Within WC, a thin film exposing the (110) face of PdHg (slab thickness of about 11 Å) is found to have a mean density of states in a window of roughly ±0.2 eV centred on EF of 0.349 states/eV per atom. The (110) surface of Mo in Im-3m (6.6 Å film) was studied in DFT (PBEsol), where its mean density of states in a window of roughly ±0.2 eV centred on EF equals 0.988 states/eV per atom.